DFT results

scandium sesquiselenide (space group Pnma, #62), (100) plane strained biaxially by -1% by PET-OMat-S (machine-learned potential) → average volume per atom 21.2 Å³/atom